Calculated properties

Formula	Space group	System	Method	Remark	Result
BiCdS₂Br	C2/m	missing Br atom (VBr)	DD-RSH-CAM	further charges may be stable	(+1/-1) transition level above the valence band 2.49 eV; (+1/-1) transition level below the conduction band 0.38 eV
Pd₅InSe(100) slab	P4/mmm	Pd₂In termination above Pd₃Se	r2SCAN	-	workfunction 4.2 eV
CaCuAs	P6₃/mmc	C dopant on an As site (CAs)	r2SCAN with HSE06 band edges	-	(0/-1) acceptor level above the valence band 0.01 eV; (0/-1) acceptor level below the conduction band 0.51 eV
ZrTi₂N(100) slab	Cmmm	ZrTi₂N termination above ZrTi₂N	r2SCAN	-	directionally averaged tensile surface stress 2.5 N/m
ErCuS₂	Pnma	missing S atom (VS), growth environment most conducive to this defect, lattice site 4c (0.3, 0.25, 0.26)	r2SCAN with HSE06 band edges	further charges may be stable	E_form at the VBM (q = +2) 0.77 eV; E_form at the VBM (q = +1) 2.18 eV; E_form at the VBM (q = 0) 3.30 eV; E_form at the VBM (q = -1) 6.08 eV; E_form at the VBM (q = -2) 9.09 eV
chalcopyrite BeGeP₂	-	C dopant on a P site (CP), at the chemical potential limit most favorable to the defect	r2SCAN with HSE06 band edges	-	defect formation energy at mid-gap 1.89 eV
Ba₂IrO₄	I4/mmm	dilute B dopant on an O site (BO)	r2SCAN	-	E_sol at the solubility limit 5.47 eV; misfit volume ΔV 8.7 Å³ per solute atom
Sr₅Ge₃(101) slab	I4/mcm	Sr termination above Sr and Ge	r2SCAN	-	workfunction 2.2 eV
YNi2B2C	I4/mmm	(112) surface, ending in B over YNi2C	r2SCAN	-	out-of-plane displacement of outer boron atoms (positive away from the slab centre) -0.19 angstrom
Cs3NpO4(OH)2·3H2O	C2/c	(11-1) surface, ending in 2 H over O (out of CsO2), H, 2 Cs, CsO (out of CsO2), O, OH, O3H, H, H and H	r2SCAN	-	theoretical surface bandgap Eg 1.82 eV
Ba₅LaS₆(101̄) slab	C2/m	S termination above Ba₅LaS₄	r2SCAN+rVV10	-	γ_surf 0.5 J/m^2
Al2O3	-	Pt migration by the interstitial mechanism, corundum, charge +2, unpaired electrons: 2	r2SCAN	If the spin changes on the way, to 0 unpaired electrons, the barrier in r2SCAN could be as low as 1.50 eV; If the spin changes on the way, to 0 unpaired electrons, the barrier in HSE06 could be as low as 1.47 eV; this method missed its lab check	barrier to long-range migration in 3D 2.58 eV
Nb2S9	P-1	Cl on S's site, site 2i at 0.4 0.09 0.21	r2SCAN+rVV10 with HSE06 band edges	-	no-phonon line energy for electron trapping by the defect in charge state 0 1.35 eV; lattice reorganization energy λ (e⁻ capture, initial q = 0) 0.19 eV; mean energy of the phonons coupled to electron capture by a center of charge 0 34 meV; Huang–Rhys factor (lower bound) for electron capture in the 0 charge state 5.5; classical NMP barrier (e⁻ capture, initial charge state 0) 1.84 eV; vertical emission energy for radiative electron capture by the 0 state 1.17 eV
Pd₂As(001) slab	Cmc2₁	Pd termination above Pd and Pd and, on the other side, Pd termination above As	r2SCAN	-	average surface formation energy 1.24 J/m^2; mean direction-averaged surface stress (tensile positive) 1.9 N/m
chalcopyrite CuInSe₂	I4̄2d	missing Cu atom (VCu)	r2SCAN with HSE06 band edges	-	(0/-1) acceptor level above the valence band 0.03 eV; (0/-1) acceptor level below the conduction band 0.72 eV
spinel ZnSc₂S₄(111) slab	-	a half-occupied layer of Sc termination above Zn, from the bulk band edges	HSE06	-	IP 5.2 eV
Ti2Ga0.25Ge0.75C	P63/mmc	random alloy	r2SCAN	-	mean atomic volume 13 Å^3/atom
MgCd₂ZnO₄	Imma	missing O atom (VO), Wyck. 8i, x/a = 0.23, y/b = 0.25, z/c = 0.49	DD-RSH-CAM	further charges may be stable	(+2/+1) double donor level above the valence band 2.33 eV; (+2/+1) double donor level below the conduction band 0.57 eV; (+1/0) donor level above the valence band 2.49 eV; (+1/0) donor level below the conduction band 0.41 eV
La₃Pt₄	R3̄	neutral missing Pt atom (VPt), Pt-rich growth, Wyckoff site 3b at x = 0, y = 0, z = 0.5	r2SCAN	-	unrelaxed defect formation energy 1.69 eV; change in net magnetic moment 0.0 Bohr magnetons
BaSm₂PtO₅	P4/mbm	interstitial O (Oᵢ)	HSE06	further charges may be stable; 4f levels left out	(0/-1) acceptor level above the valence band 1.38 eV; (0/-1) acceptor level below the conduction band 2.52 eV; (-1/-2) double acceptor level above the valence band 2.53 eV; (-1/-2) double acceptor level below the conduction band 1.37 eV
K₂SmP₂S₇(201̄) slab	C2	S termination above SmS₃	r2SCAN+rVV10	-	out-of-plane displacement of outer sulfur atoms (positive away from the slab centre) 0.11 angstrom
Hg₂P₂O₇·2H₂O	P1̄	Mg dopant on a Hg site (MgHg), Wyck. 2i, x/a = 0.19, y/b = 0.23, z/c = 0.02	r2SCAN with HSE06 band edges	-	number of unpaired spins in charge state +1 1; number of unpaired spins in charge state 0 0.00
MgZn₂O₃	Cc	neutral missing Mg atom (VMg), magnesium chemical potential at its upper limit	r2SCAN	-	unrelaxed defect formation energy 9.33 eV; change in net magnetic moment 2 Bohr magnetons
cubic quadruple perovskite SrMn₇O₁₂	-	neutral missing Sr atom (VSr), strontium chemical potential at its upper limit	r2SCAN+U	-	energy of formation 7.3 eV